Calculated properties

acetone adsorbed on fluorinated monoclinic HfO2(-111), with 18.3 F per nm², molecular adsorption, coverage 0.76 nm⁻² | r²SCAN+rVV10 (remark: the surface is metastable, as it has a lower form; a bond of the surface opens) | shortest O_ads–Hf_surf bond distance: 2.17 angstrom | largest Δr(C–O) upon adsorption: 0.028 angstrom | maximum change in C–C bond length upon adsorption: -0.028 angstrom